1. isolated Ni adatom at the A step of stepped Au(111) (square microfacet): transition-state theory on RPBE with r2SCAN+rVV10's prefactor (remark: the same calculation in r2SCAN+rVV10 missed its lab check on barriers) per-path rate constant for hopping along the foot of the step at 25 °C 170 s⁻¹, per-path rate constant for hopping along the foot of the step at 100 °C 21000 s⁻¹, per-path rate constant for hopping along the foot of the step at 250 °C 5.3e+06 s⁻¹, per-path rate constant for hopping along the foot of the step at 400 °C 1.1e+08 s⁻¹
2. a single Ni adatom at a B step (with a triangular microfacet) of Al(111): transition-state theory on RPBE with r2SCAN+rVV10's prefactor (remark: the same calculation in r2SCAN+rVV10 missed its lab check on barriers; the adatom is metastable, as it's lower once it enters or rearranges the surface) per-path rate constant for hopping along the foot of the step at 25 °C 35000 s⁻¹, per-path rate constant for hopping along the foot of the step at 100 °C 1.4e+06 s⁻¹, per-path rate constant for hopping along the foot of the step at 250 °C 1e+08 s⁻¹, per-path rate constant for hopping along the foot of the step at 400 °C 1.1e+09 s⁻¹
3. a single In adatom at a close-packed step of Ir(100): transition-state theory on RPBE with r2SCAN+rVV10's prefactor (remark: the same calculation in r2SCAN+rVV10 missed its lab check on barriers) per-path rate constant for hopping along the foot of the step at 25 °C 2.4e+06 s⁻¹, per-path rate constant for hopping along the foot of the step at 100 °C 4e+07 s⁻¹, per-path rate constant for hopping along the foot of the step at 250 °C 9.9e+08 s⁻¹, per-path rate constant for hopping along the foot of the step at 400 °C 5.8e+09 s⁻¹
4. isolated Mg adatom at the A step of stepped Cu(111) (square microfacet): transition-state theory on PBEsol with r2SCAN+rVV10's prefactor (remark: the same calculation in r2SCAN+rVV10 missed its lab check on barriers) per-path rate constant for hopping along the foot of the step at 25 °C 8.5e+09 s⁻¹, per-path rate constant for hopping along the foot of the step at 100 °C 2.9e+10 s⁻¹, per-path rate constant for hopping along the foot of the step at 250 °C 1.2e+11 s⁻¹